orthorhombic AgHgSI(010) slab (space group P2_12_12_1, No. 19), t_film = 11.3 Å
functional: HSEsol
valence band maximum below the vacuum level: 6.57 eV

Ge7S2Se3Te2 (space group Cm), As substituting for Te (site 2 of 2), 1 in 6
functional: r2SCAN meta-GGA
ΔE_sub: 0.32 eV